compound & symmetry & functional & remark & mixing energy relative to NaTe and CsTe in the Pbam structure [meV/atom] \\
\hline
monoclinic cesium sodium telluride (Cs3Na5Te8) & Cm, monoclinic & PBEsol & doubtful: the cell and its end members may not have kept one structure & 33.86 \\